Calculated properties

crystal	space group	method	remark	energy of mixing from Ca2Co2CSi and Ca2Co2BSi in the Immm structure [meV/atom]
Ca4Co4BCSi2	C2/m	LDA	doubtful: it includes the strain energy of another functional's geometry	1.515